DFT results

With DFT-r2SCAN, we obtain for a (100) slab of Au$_{2}$S (gold(I) sulfide) (Pn-3m) (top layer half a plane of Au, then S, from the bulk band edges) an E$_{vac}$ − E$_{VBM}$ of 6.59 eV.
Calculations on a (10-11) slab of YbMo$_{6}$Se$_{8}$ (R-3) (top layer half a plane of Yb, then Se) with DFT-r2SCAN yield an outward relaxation of surface Yb atoms relative to the slab center of -1.76 angstrom.
Calculations on a (100) slab of Tl$_{2}$Au$_{2}$P$_{2}$Se$_{6}$ (C2/m) (top layer Se, then Tl) with r2SCAN+rVV10 yield an isotropic surface stress f (tensile positive) of 0.3 N/m.
With DFT-HSE06, we obtain for the (101) surface of marcasite-type RuTe2 (Pnnm) (ending in Te over Ru, from the bulk band edges) an E$_{vac}$ − E$_{VBM}$ of 4.87 eV.
With r2SCAN+rVV10, we obtain for a (20-1) slab of La$_{6}$Ir$_{2}$Te$_{3}$Se (C2/m) (top layer Te, then 3 La) a workfunction of 3.84 eV.
With DFT-r2SCAN, we obtain for a (10-1) slab of CsMoO$_{2}$(NO$_{3}$)$_{3}$ (C2) (top layer 2 O, then O (out of ON), ON, N (out of ON) and O, from the bulk band edges) an E$_{vac}$ − E$_{VBM}$ of 8.37 eV.
Calculations on the (001) surface of Sb8Se9S3 (P-1) (ending in 2 Se over 2 Sb and 2 Se, from the bulk band edges) with r2SCAN+rVV10 yield an E$_{vac}$ − E$_{VBM}$ of 5.35 eV.
With PBE0, we obtain for a lanthanum monovacancy next to a zirconium atom occupying a lanthanum lattice site in hexagonal lanthana (P-3m1) (remark: the host may rearrange around Zr_La–v_La(-4); Zr_La–v_La(-4) may not be converged) a (4-/3-) thermodynamic transition level above the valence band edge of 5.58 eV.
With r2SCAN+rVV10, we obtain for a (010) slab of Ni(O$_{2}$)$_{2}$F$_{2}$ (Pca2$_{1}$) (top layer half a plane of O, then O, F, Ni, O, OF, OF, O, Ni, F, O, 2 O and O, from the bulk band edges) an E$_{vac}$ − E$_{VBM}$ of 7.17 eV.
With DFT-r2SCAN, we obtain for a small electron polaron in tetragonal strontium hafnate (I4/mcm) (remark: The perfect crystal gains by a distortion that a defect or a carrier set off in another calculation, so it is probably unstable at 0 K, and these numbers are for the undistorted form; no self-trapped carrier was found) a stabilisation energy of the self-trapped state of 0.00 eV.
With r2SCAN+rVV10 with HSE06 band edges, we obtain for a nitrogen atom occupying a tellurium lattice site in HgCd$_{2}$Te$_{3}$ (Cmc2$_{1}$) (site 8b at 0.17 0.33 0.87, in the growth that favours it most) a defect formation energy E^f for a mid-gap Fermi level of 3.66 eV.
With DFT-r2SCAN, we obtain for a statistically disordered mixed crystal of Hf$_{x}$Zr$_{1-x}$C (x = 0.5) (Fm-3m) a mixing enthalpy of 3.2 meV atom⁻¹, a solid-solution interaction parameter W of 0.025 eV per shared site, a ρ$_{calc}$ of 9.54 g/cm3 and a relative volume of mixing ΔV$_{mix}$/V$_{Vegard}$ of 0.0 %.